formula; system; method; remark; M_tot (spin) for charge state 0 [μ_B]
an O vacancy with added 2 F near the interface of amorphous HfO2 on amorphous InGaZnO4; 2.4 Å into the amorphous InGaZnO4 from interface 1; HSE06; one site in one model; 0.00